First-principles data

| compound | symmetry | case | method | result | experiment |
|---|---|---|---|---|---|
| trigonal Pt₂Co₃Si₄ | P3m1 | - | PBEsol | formation energy -0.35 eV per atom | - |
| orthorhombic InSb | Pmna | under uniaxial strain of +1.5% in the [001] direction | r²SCAN | lattice constant a 5.780 Å; lattice constant b 24.53 Å; lattice constant c 3.206 Å; density 6.914 g/cm³; mean distance to the nearest neighbour 3.021 Å; shortest distance from Sb to its first shell of neighbours 3.016 Å | unstrained InSb (zincblende, F-43m): density = 5780 kg/m³, or 5.78 g/cm³ (298 K) |